First-principles data

[r2SCAN] CuCa₄ (Pm3̄m): electric field gradient (EFG) Vzz at copper nuclei = 0.00 ×10²¹ V/m²
[r²SCAN+rVV10] Bi₄ScLa₂Ca (P2/m): plasma frequency ωp = 2.58 eV, root-mean-square Fermi velocity = 4.29 ×10⁵ m/s, product of electrical resistivity ρ and carrier mean free path λ = 34.8 ×10⁻¹⁶ Ω m², lowest free-carrier plasma energy = 2.30 eV, largest principal value of ωp = 2.78 eV, electrical resistivity times electron mean free path (ρ·λ) for transport along the best axis = 30.1 ×10⁻¹⁶ Ω m²